Simulation summary

DFT-HSE06 predicts that Pb4CdTeSe4 [I4/m] (remark: doubtful: the cell and its end members may not have kept one structure) has an alloy formation enthalpy from the I4/m parent compounds Pb4CdTe5 and Pb4CdSe5 of 11.48 meV/atom.